compound; symmetry; case; theory; remark; result; expt.
3R-MoSe2; -; under uniaxial strain of +2% in the [0001] direction, other dimensions fixed; rev-vdW-DF2; -; "hole mass (harmonic mean over directions) 1.048 m_e; energy relative to the unstrained cell 0.794 meV/atom; uniaxial stress, positive in tension 0.741 GPa"; MoSe2 (phase not stated): hole mass 0.67 m_e (monolayer, spin-resolved, lighter of two spin-split valence bands)
Cu2PdAuSn2; P4/nmm; -; GGA-PBEsol; -; volume 17.0 Å³ per atom; -
Be4CdS5; P3m1; -; SevenNet-0 (machine-learned potential); without LO-TO splitting; highest zone-center phonon frequency 632 cm⁻¹; -
Cd4MgS4Te; Imm2; -; GGA-PBEsol; -; lowest optical phonon at the zone centre (negative if imaginary) 32.31 cm⁻¹; -
MnTiSb2; P-3m1; spiral magnetic structure, 120° turn angle; GGA-PBEsol; -; "density of states within about 0.4 eV of the Fermi level 0.891 states/eV per atom; largest spin moment on one atom 2.874 μB; energy relative to the parallel start 89.75 meV per Mn atom"; -
Nb3WMo3; Fmm2; -; r²SCAN; -; density of states within about 0.2 eV of the Fermi level 0.590 states/eV per atom; -
SnGe4SiN8; Pm; +3.6% shear strain between [100] and [010]; r²SCAN; doubtful; hole mass (harmonic mean over directions) 1.838 m_e; -
Rb2MnBr4; I4/mmm; -; GGA-PBEsol; not the ground state; "elastic constant C44 4.68 GPa; largest spin moment on one atom 4.484 μB; Poisson's ratio (Hill average) 0.318; longitudinal speed of sound in a polycrystal 2.764 km/s; transverse speed of sound in a polycrystal 1.427 km/s; elastic Debye temperature 147.8 K"; -
Sc5Ge3; P63/mcm; ε_[1-100] = +1.6%, uniaxial; r²SCAN; -; "lattice constant a 8.025 Å; lattice constant c 5.885 Å; density 4.523 g/cm³; mean distance to the nearest neighbour 2.760 Å; shortest distance from Ge to its first shell of neighbours 2.722 Å; longest distance from Ge to its first shell of neighbours 3.417 Å"; unstrained Sc5Ge3 (hexagonal, P63/mcm): a = 7.94, c = 5.88 Å
Zr3Te; I-4; -; PET-OMAD-S (machine-learned potential); -; volume 22.2 Å³ per atom; -
rocksalt NaCl; -; under biaxial strain of +2.25% in the (110) plane, other dimensions fixed; DFT-LDA; -; "hole mass (harmonic mean over directions) 1.320 m_e; energy relative to the unstrained cell 4.785 meV/atom; mean in-plane stress, positive in tension 1.536 GPa"; -
Pt5Si3; Pbam; -; PET-OMAD-S (machine-learned potential); -; bulk modulus 199 GPa; -